According to DFT-r2SCAN, Li4PbPtO6 [C2, monoclinic] has a hole effective mass at 4° from the normal to the bc plane of 1.8 m₀, a hole effective mass at 4 degrees from the crystallographic c direction of 3.0 m₀ and a hole effective mass along the b axis of 7.8 m₀.